Calculated properties

NbVMn2, (110) slab, thickness of about 10 Å, with substitution of the outermost Mn by Re | DFT-HSE06 | electron work function 5.1 eV
InAlTe3 in R3m, #160, 2D sheet, 2-layer slab | rVV10 | energy of cleavage 0.5 J/m2